Calculated properties

When the (010) SrMg₅In₂ surface (Immm) (13.0 Å thick) is calculated with r2SCAN+D3(BJ), the E_surf is 0.79 J/m2.
When the (110) MgHfNiCu surface (F4̄3m) (4.4 Å thick) is calculated with SevenNet-0 (machine-learned potential), the E_surf is 1.36 J/m2.
When the (110) Nb₅In surface (P4/mmm) (4.8 Å thick) is calculated with r²SCAN, the average distance from each atom to its closest neighbor is 2.677 angstrom, the slab thickness between the outermost nuclei is 3.645 angstrom and the closest atom–atom distance is 2.590 angstrom.
We ran r²SCAN on Y4N2Br5Cl (Cm) and found that its average volume per atom is 25.7 A^3/atom.
When the (112̄0) CsCaSbCl₆ surface (P312) (10.5 Å thick) is calculated with PBEsol+D3(BJ) (remark: doubtful: it includes the strain energy of another functional's geometry), the E_surf is 0.34 J/m2.
When Y₂Pd₆B (R3̄m) is calculated with mBEEF, the electronic DOS in a window of about ±0.2 eV centered on the Fermi energy is 0.389 states/eV per atom.
We ran PBEsol on BeCdHgS₃ (P3m1) and found that its K_0 is 66 GPa.
We ran PBEsol+SOC on the (100) surface of NpPd2Ge2 (I4/mmm) (4.1 Å film) and found that its work function φ is 4.32 eV.